DFT results

compound	space group	case	functional	remark	result
2H-MoS₂	P6₃/mmc	molybdenum-site platinum	G₀W₀@r2SCAN + r2SCAN+rVV10 relaxation energies	spin-orbit coupling matters here, and is left out; less sure for a partly filled d or f shell; a charge may not be stable; a doubtful quasiparticle; not converged with the cell's size; not checked against measurements	transition level above valence band (-1/-2) 1.38 eV
cyclo[CCHCHCHCH] on Si-terminated PtSi(011) (axes b < a < c)	-	-	optB88-vdW//rev-vdW-DF2	the same calculation in rev-vdW-DF2 missed its lab check	formation energy (against CH4(g) and H2(g)) 5.28 eV
clean tungsten (110) surface	-	reaction FC6H4NH2 → C6H5FN* + H* (by C-H scission), supercell area of 1.13 nm²	r2SCAN+rVV10	not checked against measurements	reaction energy (from the separated reactants to the adsorbed products) -3.68 eV
zinc blende Ge₀.₅Si₀.₅	F4̄3m	silicon-site rhenium	HSE06	-	lowest stable charge -1 e
silicon nitride Si-N hydrolysis (aqueous, H₂PO₄⁻-assisted, cluster model SiF₃-NHSiH₃)	-	3 additional explicit water molecules, 1 M etchant, associative mechanism	LC-ωPBE-D3(BJ)/SMD//B3LYP-D4	this method missed its lab check; the change with temperature is unreliable; ωB97M-V's Si-N barriers are far below those from measured etch rates	log10 of the Eyring rate per bond in s⁻¹ (80 °C, 1 mol/L of etchant) 5.4; log10 of the Eyring rate per bond in s⁻¹ (160 °C, 1 mol/L of etchant) 6.9
intermetallic Al₃Nb	I4/mmm	aluminum-site chlorine, Wyckoff position 2b (Al), D0_22 phase	r2SCAN	not checked against measurements	formation energy relative to that of Cl's most stable site (extreme Al-rich limit, where a native defect costs no energy) 3.04 eV; formation energy relative to that of Cl's most stable site (extreme Nb-rich limit, where a native defect costs no energy) 0.00 eV; formation energy relative to that of Cl's most stable site (chemical potentials midway between their two extremes) 0.86 eV
adsorbed copper cluster of 6 atoms on clean TaC(100)	-	lowest-energy isomer identified, without surface reaction	PBEsol	the same calculation in r2SCAN+rVV10 missed its lab check	binding energy per atom against isolated adatoms (positive if bound) 0.83 eV; energy to detach one atom as an isolated adatom 1.02 eV; energy per atom relative to the bulk metal 0.64 eV; binding energy per atom against free atoms (positive if bound) 3.44 eV; energy to split into adsorbed clusters of 4 and 2 atoms 1.03 eV; energy to split into adsorbed clusters of 3 and 3 atoms 1.08 eV
isolated neutral Pt–Au atom pair	-	pair energy minus the sum of the isolated-atom energies, lowest state found	scalar-relativistic Hartree-Fock	not checked against measurements	interaction energy (0.45 Å apart) 8073.1 eV; interaction energy (0.5 Å apart) 5591.2 eV; interaction energy (0.6 Å apart) 2889.8 eV; interaction energy (0.7 Å apart) 1611.7 eV; interaction energy (0.8 Å apart) 937.3 eV; interaction energy (0.9 Å apart) 562.2 eV
the gas-phase dissociation AlCl3(NHMe2)⁺ (in loosely held pieces) → AlCl2(NHMe2) + Cl⁺	-	-	ωB97M-V//ωB97X-D3(BJ)	not checked against measurements	dissociation energy at 0 K 8.86 eV
the gas-phase dissociation GeH(OMe)⁺ → Ge(OMe) + H⁺	-	-	ωB97M-V//ωB97X-D3(BJ)	not checked against measurements	dissociation energy at 0 K 7.58 eV
amorphous In-Ga-Zn-O (In:Ga:Zn = 2:1:1)	-	O atom (bonded to 1 In, 1 Ga and 1 Zn at 1.82 to 2.10 Å), quenched structure 5, no defects	r2SCAN with semicore states	such values missed their lab check; a learned potential made the glass	quadrupole coupling C_Q of ¹⁷O 3.67 MHz
(2×2)-O_fcc/Ir(111) at θ_O = 0.25	-	Co atom (in C10H10Co2O4; bonded to 5 C and Co) of reacted dicobalt hexacarbonyl tert-butylacetylene (split into C10H10Co2O4 (on Ir), CO (on Ir and O) and CO2 (with O from the slab, with no bond to the surface)), adsorbate coverage of 0.98 per nm²	r2SCAN ΔSCF on r2SCAN+rVV10 geometries	its lab check passed, but had no case like this; its calibration, in a metal, may not carry over; other products may be lower; less sure for a transition metal in a compound	core-level Co 2p3/2 binding energy (from the Fermi level, calibrated to one measured line) 778.96 eV